Relaxed structures from a DFT study of Sc on Si's site at the Si core of the basal 90° Shockley partial in SiC (P63mc)

They can include metastable forms and reference structures, such as a clean host or a free molecule. Learned potentials proposed many of the starting structures, and made any amorphous part.

The defect in the dipole's cell (C448ScSi447, charge -1), relaxed in r2SCAN:
896
Lattice="19.5304 -20.1947 -1.4829 17.7455 20.1947 1.5496 0 0 12.3107" pbc="T T T"
C 7.014 -2.98 -0.085
Si 5.337 -2.253 -0.105
C 19.109 -17.969 -0.038
Si 20.905 -17.344 -0.038
C 15.69 -15.427 -0.016
C 20.986 -15.45 -0.013
Si 17.463 -14.803 -0.01
Si 22.778 -14.824 -0.006
C 17.499 -12.909 0.012
C 22.816 -12.919 0.021
Si 15.736 -12.279 0.014
Si 21.042 -12.284 0.02
Si 26.39 -12.309 0.043
C 10.428 -10.418 0.025
C 15.735 -10.399 0.034
C 21.052 -10.39 0.04
C 26.401 -10.392 0.049
Si 13.961 -9.782 0.034
Si 19.271 -9.76 0.041
Si 24.62 -9.741 0.048
C 8.647 -7.953 0.006
Si 10.419 -7.359 0.039
C 31.831 -5.323 0.026
Si 6.937 -4.853 -0.033
Si 28.184 -4.577 0.021
C 33.77 -2.814 -0.004
C 28.178 -2.609 -0.028
Si 32.006 -2.154 -0.018
C 13.938 -7.903 0.053
C 19.246 -7.864 0.062
C 24.616 -7.827 0.063
C 29.982 -7.832 0.051
Si 15.693 -7.261 0.062
Si 21.019 -7.228 0.066
Si 26.402 -7.17 0.064
C 10.411 -5.51 0.063
C 15.638 -5.377 0.088
C 20.957 -5.339 0.091
C 26.387 -5.259 0.082
Si 12.137 -4.821 0.086
Si 17.386 -4.728 0.093
Si 22.726 -4.682 0.095
C 12.08 -2.936 0.134
C 17.265 -2.835 0.119
C 22.568 -2.792 0.146
Si 15.474 -2.22 0.128
Si 20.766 -2.186 0.132
Si 26.179 -2.072 0.147
C 20.552 -0.3 0.15
Si 18.756 0.324 0.136
Si 10.319 -2.408 0.157
C 15.245 -0.334 0.156
Si 13.421 0.278 0.2
Si 24.031 0.375 0.2
C 25.83 -0.203 0.314
C 9.895 -0.574 0.453
C 8.309 -0.558 1.1
C 29.621 -0.198 1.295
C 4.444 -2.875 1.446
Si 7.891 -2.392 1.441
Si 2.722 -2.213 1.448
C 2.938 -0.317 1.408
Si 4.763 0.294 1.362
Si 31.412 0.381 1.419
C 4.941 2.185 1.427
Si 6.779 2.77 1.437
Si 18.247 -17.333 1.503
C 23.659 -15.469 1.529
C 18.33 -15.442 1.525
Si 14.832 -14.78 1.527
Si 20.111 -14.811 1.53
C 14.856 -12.897 1.549
Si 7.767 -7.352 1.539
C 7.78 -5.496 1.521
C 31.013 -2.761 1.521
Si 34.689 -2.186 1.523
Si 29.211 -2.056 1.482
C 34.892 -0.291 1.486
Si 36.691 0.334 1.497
C 31.588 2.272 1.496
Si 33.361 2.879 1.509
Si 28.164 3.015 1.526
C 6.821 4.678 1.492
C 28.177 4.866 1.542
Si 29.946 5.446 1.538
C 12.21 9.776 1.548
Si 10.433 10.438 1.542
Si 15.778 10.407 1.549
C 15.806 12.308 1.527
C 21.102 12.284 1.533
Si 17.589 12.931 1.525
Si 22.873 12.887 1.535
Si 12.25 12.972 1.526
C 17.653 14.824 1.502
C 22.911 14.763 1.51
Si 14.114 15.484 1.501
Si 19.442 15.452 1.498
C 19.565 17.349 1.467
Si 17.823 17.996 1.467
C 20.152 -12.913 1.554
C 25.489 -12.942 1.575
Si 13.09 -12.276 1.552
Si 18.383 -12.283 1.555
Si 23.713 -12.29 1.566
C 13.086 -10.409 1.569
C 18.387 -10.395 1.576
C 23.726 -10.386 1.582
Si 11.312 -9.81 1.567
Si 16.612 -9.767 1.577
Si 21.943 -9.75 1.583
Si 27.293 -9.743 1.592
C 11.3 -7.948 1.578
C 16.584 -7.877 1.598
C 21.927 -7.848 1.602
C 27.3 -7.819 1.599
Si 13.051 -7.301 1.594
Si 18.348 -7.243 1.604
Si 23.707 -7.201 1.605
Si 29.085 -7.169 1.584
C 13.015 -5.427 1.621
C 18.286 -5.356 1.628
C 23.662 -5.303 1.626
C 29.1 -5.237 1.569
Si 9.542 -4.919 1.603
Si 14.747 -4.754 1.631
Si 20.045 -4.712 1.634
Si 30.933 -4.661 1.555
Si 25.447 -4.634 1.629
C 10.507 2.085 1.648
C 26.427 2.397 1.647
Si 12.3 2.77 1.648
Si 17.694 2.837 1.644
C 12.235 4.672 1.604
C 17.609 4.727 1.615
C 22.914 4.765 1.617
Si 8.627 5.29 1.56
Si 14.018 5.332 1.604
Si 19.375 5.366 1.611
Si 24.658 5.435 1.603
C 8.637 7.221 1.553
C 13.992 7.239 1.578
C 19.337 7.259 1.586
C 24.639 7.305 1.583
C 29.953 7.317 1.559
Si 12.205 7.865 1.568
Si 17.557 7.88 1.58
Si 22.866 7.896 1.583
Si 28.178 7.918 1.564
C 17.552 9.771 1.556
C 22.856 9.768 1.564
Si 21.089 10.397 1.557
Si 26.397 10.378 1.568
C 9.557 -3.088 1.667
C 14.643 -2.861 1.664
C 19.908 -2.821 1.666
C 25.344 -2.737 1.697
Si 12.863 -2.261 1.683
Si 18.109 -2.202 1.662
Si 23.47 -2.155 1.673
C 17.904 -0.316 1.676
C 23.205 -0.273 1.729
Si 16.096 0.308 1.687
Si 21.406 0.339 1.688
C 15.93 2.202 1.653
C 21.24 2.233 1.652
Si 22.98 2.879 1.651
C 12.571 -0.378 1.766
Si 10.702 0.186 1.892
Si 26.615 0.549 1.889
Si 7.493 0.208 2.747
Si 28.831 0.541 2.802
C 5.623 -0.359 2.873
C 19.108 -17.969 3.039
Si 20.905 -17.344 3.04
Si 6.937 -4.853 3.045
C 7.014 -2.98 2.993
Si 5.337 -2.253 2.973
Si 31.977 -2.153 3.046
C 32.244 -0.265 2.972
Si 2.08 0.322 2.955
Si 34.041 0.347 3.017
C 7.685 2.106 2.967
C 2.245 2.214 2.979
C 34.209 2.238 3.045
C 29.008 2.391 3.043
Si 4.058 2.829 2.974
Si 30.766 2.938 3.043
Si 5.931 5.336 3.033
C 14.989 14.838 3.042
C 20.295 14.807 3.042
Si 22.075 15.422 3.04
Si 16.789 15.465 3.038
C 16.914 17.362 3.013
C 15.69 -15.427 3.062
C 20.986 -15.45 3.065
Si 17.463 -14.803 3.067
Si 22.778 -14.824 3.072
C 17.499 -12.909 3.09
C 22.816 -12.919 3.099
Si 15.735 -12.279 3.092
Si 21.042 -12.284 3.097
Si 26.389 -12.31 3.122
C 10.428 -10.419 3.103
C 15.735 -10.399 3.111
C 21.052 -10.389 3.117
C 26.4 -10.395 3.127
Si 13.961 -9.782 3.112
Si 19.272 -9.759 3.119
Si 24.62 -9.741 3.125
C 8.647 -7.953 3.084
C 13.938 -7.903 3.13
C 19.247 -7.863 3.139
C 24.616 -7.826 3.141
C 29.979 -7.827 3.123
Si 10.419 -7.359 3.116
Si 15.693 -7.261 3.139
Si 21.021 -7.227 3.144
Si 26.402 -7.172 3.141
C 10.41 -5.51 3.14
C 31.824 -5.32 3.097
Si 28.184 -4.574 3.106
C 33.751 -2.812 3.063
C 28.177 -2.602 3.069
Si 9.543 2.694 3.139
C 9.527 4.627 3.118
C 25.541 4.834 3.142
C 30.812 4.813 3.072
Si 11.319 5.298 3.133
Si 16.706 5.353 3.147
Si 27.298 5.462 3.093
C 11.311 7.22 3.109
C 16.67 7.252 3.122
C 21.993 7.27 3.125
C 27.293 7.324 3.102
Si 9.531 7.867 3.093
Si 14.885 7.872 3.114
Si 20.218 7.884 3.121
Si 25.518 7.911 3.116
C 9.539 9.787 3.081
C 14.885 9.771 3.091
C 20.208 9.768 3.099
C 25.511 9.773 3.108
Si 13.108 10.415 3.084
Si 18.44 10.403 3.091
Si 23.738 10.386 3.1
C 13.135 12.325 3.066
C 18.462 12.299 3.067
C 23.74 12.259 3.079
Si 14.926 12.943 3.062
Si 20.237 12.918 3.067
C 15.637 -5.378 3.165
C 20.962 -5.337 3.167
C 26.386 -5.255 3.155
Si 12.136 -4.821 3.164
Si 17.384 -4.728 3.171
Si 22.734 -4.687 3.174
C 12.08 -2.936 3.212
C 17.259 -2.836 3.197
C 22.604 -2.795 3.208
Si 10.319 -2.408 3.235
Si 15.47 -2.22 3.206
Si 20.778 -2.187 3.202
Si 26.221 -2.068 3.212
C 15.243 -0.334 3.234
C 20.562 -0.302 3.222
Si 18.759 0.322 3.212
C 13.239 2.17 3.201
C 18.597 2.216 3.187
C 23.861 2.264 3.197
Si 15.014 2.818 3.186
Si 20.351 2.851 3.185
Si 25.566 2.97 3.184
C 14.931 4.71 3.15
C 20.269 4.739 3.155
Si 22.026 5.383 3.15
Si 13.421 0.278 3.278
Si 24.04 0.37 3.281
C 25.838 -0.211 3.387
C 9.895 -0.574 3.53
C 8.309 -0.558 4.178
C 29.625 -0.199 4.378
Si 4.763 0.294 4.44
C 4.444 -2.875 4.524
Si 7.891 -2.392 4.519
Si 2.722 -2.213 4.525
C 2.938 -0.317 4.486
Si 31.415 0.381 4.498
C 4.941 2.185 4.505
Si 6.779 2.77 4.515
C 19.568 17.349 4.544
Si 17.826 17.996 4.543
C 18.017 19.892 4.517
Si 18.248 -17.333 4.581
C 23.659 -15.469 4.607
C 18.331 -15.441 4.603
Si 14.832 -14.781 4.605
Si 20.112 -14.811 4.607
C 14.856 -12.897 4.627
C 20.152 -12.912 4.631
Si 13.09 -12.276 4.63
Si 18.383 -12.283 4.633
Si 23.713 -12.29 4.643
C 13.086 -10.409 4.647
Si 11.312 -9.81 4.645
Si 7.767 -7.352 4.617
C 7.78 -5.496 4.599
C 29.102 -5.239 4.644
Si 30.934 -4.662 4.632
C 31.017 -2.762 4.597
Si 34.69 -2.187 4.592
Si 29.216 -2.058 4.573
C 34.892 -0.292 4.559
Si 36.691 0.334 4.573
C 31.588 2.272 4.574
Si 33.361 2.879 4.587
Si 28.165 3.013 4.607
C 6.821 4.678 4.57
C 28.177 4.864 4.621
Si 8.627 5.289 4.638
Si 29.946 5.445 4.617
C 8.636 7.22 4.631
C 29.953 7.316 4.637
Si 12.204 7.864 4.646
Si 28.178 7.917 4.642
C 12.209 9.776 4.625
C 17.552 9.77 4.634
C 22.856 9.768 4.642
Si 10.432 10.439 4.618
Si 15.779 10.406 4.626
Si 21.089 10.397 4.634
Si 26.397 10.378 4.645
C 15.807 12.307 4.604
C 21.102 12.284 4.611
Si 17.59 12.931 4.602
Si 22.873 12.886 4.613
Si 12.248 12.973 4.6
C 17.655 14.823 4.579
C 22.912 14.763 4.588
Si 14.109 15.484 4.574
Si 19.443 15.452 4.576
C 25.489 -12.943 4.653
C 18.387 -10.395 4.653
C 23.726 -10.387 4.66
Si 16.612 -9.767 4.654
Si 21.943 -9.751 4.661
Si 27.294 -9.744 4.669
C 11.3 -7.948 4.656
C 16.584 -7.877 4.675
C 21.926 -7.848 4.68
C 27.301 -7.82 4.674
Si 13.051 -7.301 4.671
Si 18.348 -7.243 4.681
Si 23.707 -7.202 4.685
Si 29.085 -7.17 4.661
C 13.015 -5.427 4.699
C 18.286 -5.356 4.704
C 23.662 -5.304 4.707
Si 9.542 -4.919 4.68
Si 14.747 -4.754 4.709
Si 20.046 -4.712 4.711
Si 25.448 -4.638 4.706
C 9.557 -3.088 4.745
C 14.643 -2.861 4.742
C 19.911 -2.821 4.733
C 25.349 -2.741 4.723
Si 18.111 -2.202 4.735
C 10.507 2.085 4.726
C 15.93 2.202 4.73
C 21.241 2.232 4.728
C 26.428 2.391 4.723
Si 12.3 2.769 4.726
Si 17.694 2.837 4.721
Si 22.981 2.877 4.73
C 12.235 4.672 4.682
C 17.609 4.727 4.691
C 22.915 4.764 4.692
Si 14.018 5.331 4.682
Si 19.375 5.365 4.688
Si 24.659 5.431 4.679
C 13.991 7.239 4.656
C 19.337 7.259 4.663
C 24.64 7.302 4.659
Si 17.558 7.879 4.657
Si 22.867 7.895 4.659
Si 12.862 -2.261 4.761
Si 23.474 -2.156 4.752
C 12.571 -0.378 4.844
C 17.906 -0.316 4.751
C 23.207 -0.275 4.804
Si 16.097 0.308 4.763
Si 21.409 0.338 4.765
Si 10.702 0.186 4.97
Si 26.617 0.542 4.974
Si 7.493 0.208 5.824
Si 28.833 0.533 5.887
C 5.623 -0.359 5.951
C 32.252 -0.264 6.047
Si 2.079 0.322 6.033
C 7.685 2.106 6.045
C 19.109 -17.969 6.117
Si 20.905 -17.344 6.117
C 15.691 -15.427 6.139
C 20.986 -15.45 6.142
Si 17.463 -14.803 6.145
Si 22.778 -14.824 6.15
Si 6.937 -4.854 6.123
C 7.014 -2.98 6.071
C 33.772 -2.815 6.13
Si 5.337 -2.253 6.05
Si 32.008 -2.156 6.111
Si 34.045 0.348 6.093
C 2.245 2.214 6.057
C 34.211 2.239 6.123
C 29.008 2.386 6.123
Si 4.058 2.829 6.052
Si 30.766 2.936 6.122
Si 5.931 5.336 6.111
C 13.135 12.324 6.14
C 18.462 12.299 6.145
Si 14.926 12.943 6.137
Si 20.237 12.918 6.145
C 14.99 14.837 6.114
C 20.295 14.807 6.12
Si 22.075 15.422 6.118
Si 16.789 15.465 6.112
C 16.914 17.362 6.084
C 17.5 -12.909 6.167
C 22.816 -12.919 6.177
Si 15.735 -12.28 6.169
Si 21.042 -12.285 6.175
Si 26.39 -12.309 6.2
C 10.428 -10.419 6.181
C 15.735 -10.399 6.189
C 21.051 -10.391 6.194
C 26.401 -10.393 6.206
Si 13.961 -9.782 6.189
Si 19.271 -9.76 6.196
Si 24.62 -9.742 6.203
C 8.647 -7.953 6.162
C 13.938 -7.903 6.208
C 19.246 -7.865 6.216
C 24.616 -7.829 6.219
C 29.983 -7.835 6.196
Si 10.419 -7.359 6.194
Si 15.693 -7.261 6.217
Si 21.019 -7.228 6.223
Si 26.403 -7.173 6.217
C 10.41 -5.51 6.218
C 15.638 -5.377 6.242
C 20.958 -5.339 6.244
C 26.39 -5.264 6.227
C 31.833 -5.326 6.167
Si 12.136 -4.821 6.242
Si 17.386 -4.728 6.248
Si 28.188 -4.58 6.187
C 28.191 -2.611 6.156
Si 9.543 2.694 6.217
C 9.527 4.627 6.196
C 14.932 4.71 6.228
C 20.269 4.74 6.231
C 25.54 4.835 6.218
C 30.812 4.812 6.15
Si 11.319 5.297 6.211
Si 16.706 5.353 6.225
Si 22.025 5.385 6.225
Si 27.298 5.461 6.172
C 11.311 7.22 6.187
C 16.67 7.252 6.199
C 21.992 7.271 6.201
C 27.293 7.324 6.18
Si 9.531 7.867 6.17
Si 14.885 7.872 6.192
Si 20.218 7.884 6.198
Si 25.518 7.91 6.193
C 9.539 9.786 6.157
C 14.885 9.77 6.169
C 20.208 9.768 6.176
C 25.511 9.772 6.185
Si 13.108 10.415 6.161
Si 18.439 10.403 6.169
Si 23.738 10.385 6.178
C 23.74 12.259 6.157
Si 22.729 -4.685 6.254
C 12.08 -2.936 6.29
C 17.265 -2.836 6.274
C 22.577 -2.794 6.273
Si 10.319 -2.409 6.313
Si 15.474 -2.22 6.283
Si 20.771 -2.187 6.272
Si 26.194 -2.084 6.278
C 15.245 -0.334 6.311
C 20.557 -0.301 6.296
Si 18.759 0.323 6.287
C 13.24 2.17 6.278
C 18.595 2.216 6.263
C 23.859 2.267 6.276
Si 15.014 2.818 6.263
Si 20.348 2.851 6.261
Si 25.566 2.97 6.26
Si 13.421 0.278 6.356
Si 24.033 0.37 6.363
C 25.826 -0.216 6.464
C 9.895 -0.574 6.608
C 8.309 -0.559 7.256
C 29.637 -0.207 7.456
Si 4.763 0.294 7.518
C 4.443 -2.875 7.601
C 31.084 -2.77 7.645
Si 7.891 -2.392 7.597
Si 2.72 -2.213 7.603
Si 29.3 -2.088 7.641
C 2.937 -0.317 7.563
C 34.892 -0.292 7.638
Si 31.419 0.379 7.576
C 4.94 2.185 7.583
Si 6.779 2.77 7.592
C 6.821 4.678 7.648
Si 14.114 15.483 7.647
C 19.565 17.349 7.621
Si 17.823 17.996 7.619
C 18.016 19.892 7.594
Si 18.248 -17.334 7.659
C 23.659 -15.469 7.685
C 18.331 -15.442 7.68
Si 14.831 -14.782 7.682
Si 20.112 -14.811 7.685
C 14.856 -12.898 7.705
C 20.152 -12.913 7.709
C 25.489 -12.942 7.731
Si 13.09 -12.276 7.707
Si 18.383 -12.284 7.71
Si 23.714 -12.289 7.722
C 13.087 -10.408 7.724
C 18.387 -10.395 7.73
C 23.726 -10.385 7.739
Si 11.312 -9.81 7.722
Si 16.612 -9.767 7.732
Si 21.941 -9.753 7.738
Si 27.292 -9.738 7.749
C 11.3 -7.948 7.733
Si 7.767 -7.352 7.694
Si 13.052 -7.301 7.749
Si 29.092 -7.177 7.732
C 7.78 -5.496 7.677
C 29.123 -5.265 7.706
Si 30.95 -4.665 7.701
C 25.236 -2.804 7.679
Si 34.689 -2.187 7.671
Si 36.691 0.333 7.651
C 31.59 2.271 7.652
Si 33.362 2.878 7.665
Si 28.163 3.011 7.684
C 28.178 4.864 7.699
Si 8.627 5.29 7.715
Si 29.946 5.445 7.695
C 8.637 7.221 7.709
C 13.992 7.238 7.734
C 19.337 7.259 7.74
C 24.64 7.303 7.736
C 29.953 7.316 7.715
Si 12.205 7.864 7.724
Si 17.558 7.879 7.735
Si 22.867 7.894 7.737
Si 28.178 7.917 7.72
C 12.21 9.775 7.703
C 17.552 9.771 7.712
C 22.856 9.767 7.719
Si 10.433 10.437 7.693
Si 15.778 10.407 7.704
Si 21.089 10.397 7.712
Si 26.397 10.377 7.723
C 15.806 12.308 7.681
C 21.102 12.284 7.688
Si 17.589 12.931 7.68
Si 22.873 12.886 7.69
Si 12.25 12.97 7.674
C 17.653 14.824 7.656
C 22.911 14.763 7.666
Si 19.442 15.452 7.653
C 16.584 -7.877 7.752
C 21.922 -7.854 7.758
C 27.301 -7.81 7.755
Si 18.348 -7.243 7.759
Si 23.701 -7.208 7.763
C 13.015 -5.427 7.776
C 18.286 -5.356 7.782
C 23.648 -5.324 7.785
Si 9.542 -4.919 7.758
Si 14.748 -4.754 7.786
Si 20.046 -4.712 7.788
Si 25.422 -4.636 7.759
C 9.557 -3.088 7.823
C 14.644 -2.861 7.819
C 19.917 -2.82 7.813
Si 12.863 -2.261 7.839
Si 18.116 -2.201 7.814
Si 23.47 -2.162 7.814
C 17.907 -0.315 7.829
Si 16.098 0.308 7.841
Si 21.405 0.338 7.84
C 10.507 2.085 7.804
C 15.93 2.202 7.808
C 21.235 2.233 7.804
C 26.429 2.398 7.797
Si 12.3 2.77 7.804
Si 17.694 2.837 7.799
Si 22.972 2.887 7.806
C 12.235 4.672 7.76
C 17.61 4.727 7.769
C 22.911 4.771 7.767
Si 14.019 5.331 7.76
Si 19.375 5.365 7.766
Si 24.659 5.431 7.756
C 12.571 -0.378 7.922
C 23.194 -0.272 7.882
Si 10.702 0.186 8.048
Si 26.583 0.545 8.068
Si 7.493 0.208 8.902
C 5.623 -0.359 9.028
Si 28.829 0.517 8.96
C 7.013 -2.98 9.148
Si 5.337 -2.253 9.128
C 32.254 -0.266 9.128
Si 2.079 0.322 9.111
C 7.685 2.106 9.122
C 2.245 2.214 9.134
Si 4.058 2.829 9.13
C 19.109 -17.969 9.195
Si 20.905 -17.344 9.195
C 15.691 -15.427 9.217
C 20.986 -15.45 9.22
Si 17.463 -14.803 9.223
Si 22.778 -14.824 9.227
C 17.5 -12.909 9.245
Si 15.735 -12.279 9.247
C 8.647 -7.953 9.239
Si 6.936 -4.854 9.2
C 33.769 -2.814 9.219
C 28.496 -2.712 9.196
Si 32.003 -2.158 9.2
Si 34.045 0.347 9.173
C 34.211 2.238 9.201
C 29.002 2.378 9.201
Si 30.762 2.931 9.2
C 30.811 4.809 9.228
Si 5.931 5.336 9.188
Si 27.296 5.461 9.248
Si 9.531 7.869 9.248
C 9.539 9.79 9.235
C 14.885 9.771 9.246
Si 13.108 10.416 9.239
Si 18.439 10.404 9.247
C 13.134 12.325 9.219
C 18.461 12.299 9.223
C 23.74 12.259 9.235
Si 14.925 12.944 9.216
Si 20.237 12.918 9.222
C 14.988 14.839 9.193
C 20.295 14.807 9.198
Si 22.074 15.422 9.195
Si 16.788 15.465 9.191
C 16.913 17.362 9.164
C 22.816 -12.919 9.254
Si 21.042 -12.285 9.253
Si 26.39 -12.308 9.277
C 10.428 -10.418 9.258
C 15.735 -10.399 9.266
C 21.051 -10.392 9.273
C 26.401 -10.393 9.283
Si 13.961 -9.782 9.267
Si 19.271 -9.76 9.274
Si 24.624 -9.737 9.281
C 13.938 -7.903 9.286
C 19.245 -7.865 9.294
C 24.621 -7.82 9.297
C 29.982 -7.83 9.279
Si 10.419 -7.359 9.272
Si 15.693 -7.261 9.295
Si 21.018 -7.229 9.3
Si 26.406 -7.141 9.298
C 10.411 -5.51 9.296
C 15.638 -5.377 9.32
C 20.957 -5.339 9.322
C 31.83 -5.32 9.252
C 26.398 -5.199 9.311
Si 12.137 -4.821 9.319
Si 17.386 -4.728 9.326
Si 22.73 -4.69 9.329
Si 28.264 -4.578 9.253
C 18.595 2.216 9.342
Si 9.543 2.694 9.294
Si 15.014 2.818 9.341
Si 20.348 2.852 9.34
Si 25.557 2.963 9.34
C 9.527 4.627 9.273
C 14.932 4.71 9.306
C 20.269 4.74 9.31
C 25.539 4.833 9.295
Si 11.319 5.298 9.289
Si 16.707 5.353 9.303
Si 22.025 5.385 9.305
C 11.311 7.221 9.265
C 16.67 7.252 9.277
C 21.992 7.272 9.28
C 27.293 7.324 9.257
Si 14.885 7.872 9.27
Si 20.218 7.884 9.276
Si 25.518 7.911 9.27
C 20.207 9.768 9.254
C 25.51 9.773 9.263
Si 23.738 10.385 9.255
C 12.08 -2.936 9.367
C 17.266 -2.835 9.351
C 22.6 -2.798 9.362
Si 10.319 -2.409 9.39
Si 15.474 -2.22 9.36
Si 20.783 -2.187 9.356
Sc 26.358 -2.138 9.378
C 15.246 -0.334 9.388
C 20.559 -0.301 9.377
Si 13.422 0.278 9.433
Si 18.76 0.322 9.366
Si 24.004 0.401 9.444
C 13.24 2.17 9.356
C 23.832 2.293 9.352
C 25.755 -0.071 9.565
C 9.895 -0.574 9.686
C 8.309 -0.559 10.333
C 29.641 -0.206 10.535
C 2.937 -0.317 10.641
Si 4.763 0.294 10.595
Si 18.248 -17.333 10.737
C 4.443 -2.875 10.679
Si 7.891 -2.392 10.674
Si 2.72 -2.213 10.681
Si 29.3 -2.08 10.712
C 34.892 -0.291 10.718
Si 36.691 0.334 10.73
Si 31.422 0.379 10.655
C 4.941 2.185 10.66
C 31.591 2.271 10.73
Si 6.779 2.77 10.67
Si 33.362 2.878 10.742
C 6.821 4.678 10.726
C 17.653 14.824 10.735
C 22.911 14.763 10.743
Si 14.113 15.484 10.73
Si 19.441 15.452 10.731
C 19.565 17.349 10.699
Si 17.822 17.996 10.699
C 18.015 19.892 10.672
C 23.659 -15.469 10.762
C 18.331 -15.441 10.758
Si 14.832 -14.781 10.76
Si 20.112 -14.811 10.763
C 14.857 -12.897 10.782
C 20.152 -12.913 10.787
C 25.489 -12.942 10.808
Si 13.09 -12.276 10.784
Si 18.383 -12.284 10.788
Si 23.714 -12.289 10.798
C 13.087 -10.408 10.802
C 18.387 -10.395 10.809
C 23.726 -10.385 10.814
Si 11.312 -9.81 10.8
Si 16.612 -9.767 10.81
Si 21.941 -9.752 10.815
Si 27.293 -9.737 10.823
C 11.3 -7.948 10.811
C 16.584 -7.877 10.83
C 21.923 -7.853 10.835
C 27.301 -7.809 10.83
Si 7.767 -7.352 10.772
Si 13.052 -7.301 10.827
Si 18.348 -7.243 10.837
Si 23.702 -7.205 10.838
Si 29.091 -7.173 10.822
C 7.78 -5.496 10.754
C 29.12 -5.257 10.813
Si 9.542 -4.919 10.835
Si 30.949 -4.663 10.795
C 31.08 -2.767 10.779
Si 34.689 -2.187 10.755
Si 28.163 3.02 10.763
C 12.235 4.673 10.838
C 17.61 4.727 10.847
C 28.18 4.87 10.775
Si 8.627 5.291 10.793
Si 14.019 5.332 10.837
Si 19.375 5.366 10.844
Si 24.658 5.432 10.834
Si 29.947 5.447 10.771
C 8.637 7.221 10.786
C 13.992 7.239 10.812
C 19.337 7.259 10.819
C 24.64 7.304 10.814
C 29.954 7.318 10.793
Si 12.205 7.865 10.801
Si 17.558 7.88 10.813
Si 22.867 7.895 10.816
Si 28.178 7.917 10.797
C 12.21 9.776 10.781
C 17.552 9.771 10.789
C 22.856 9.768 10.797
Si 10.433 10.44 10.773
Si 15.778 10.407 10.782
Si 21.089 10.397 10.79
Si 26.396 10.378 10.8
C 15.805 12.309 10.759
C 21.102 12.284 10.766
Si 17.588 12.932 10.758
Si 22.873 12.886 10.768
Si 12.249 12.973 10.756
C 13.015 -5.427 10.854
C 18.286 -5.356 10.861
C 23.647 -5.319 10.86
Si 14.748 -4.754 10.864
Si 20.046 -4.711 10.866
Si 25.417 -4.623 10.89
C 9.557 -3.088 10.9
C 14.644 -2.861 10.897
C 19.917 -2.819 10.893
Si 12.863 -2.261 10.916
Si 18.115 -2.201 10.892
Si 23.456 -2.158 10.926
C 17.907 -0.315 10.907
Si 16.098 0.308 10.918
Si 21.399 0.339 10.926
C 10.507 2.085 10.881
C 15.93 2.202 10.886
C 21.233 2.234 10.887
C 26.428 2.425 10.894
Si 12.3 2.77 10.881
Si 17.694 2.837 10.877
Si 22.971 2.889 10.885
C 22.911 4.773 10.852
C 12.571 -0.378 10.999
C 23.183 -0.272 10.969
C 25.214 -2.79 11.06
Si 10.702 0.186 11.125
Si 26.589 0.571 11.116
Si 7.493 0.208 11.98
Si 28.825 0.536 12.023
C 5.623 -0.359 12.106
C 32.253 -0.264 12.21
Si 2.079 0.322 12.189
C 7.685 2.106 12.2
C 2.245 2.214 12.212
Si 4.058 2.829 12.207
C 16.913 17.363 12.244
Si 34.045 0.348 12.253
C 34.211 2.239 12.279
C 29.008 2.388 12.276
Si 30.765 2.936 12.276
C 30.812 4.813 12.305
Si 5.931 5.336 12.266
Si 27.297 5.464 12.325
C 11.311 7.221 12.342
C 27.293 7.326 12.335
Si 9.531 7.87 12.326
Si 14.885 7.872 12.347
Si 25.518 7.911 12.349
C 9.539 9.791 12.313
C 14.885 9.771 12.324
C 20.207 9.769 12.332
C 25.51 9.773 12.341
Si 13.108 10.416 12.317
Si 18.439 10.404 12.324
Si 23.738 10.385 12.333
C 13.134 12.326 12.298
C 18.461 12.299 12.301
C 23.74 12.259 12.312
Si 14.925 12.944 12.295
Si 20.237 12.918 12.3
C 14.988 14.839 12.274
C 20.295 14.808 12.275
Si 22.074 15.422 12.273
Si 16.788 15.465 12.27
C 13.24 2.17 12.434
C 18.594 2.217 12.422
C 23.858 2.271 12.428
Si 9.543 2.694 12.372
Si 15.014 2.818 12.419
Si 20.347 2.852 12.419
Si 25.563 2.982 12.42
C 9.527 4.628 12.351
C 14.932 4.71 12.383
C 20.269 4.741 12.389
C 25.538 4.843 12.378
Si 11.319 5.298 12.366
Si 16.706 5.353 12.38
Si 22.024 5.386 12.385
C 16.67 7.252 12.355
C 21.992 7.272 12.36
Si 20.218 7.885 12.354
C 18.016 19.892 13.751
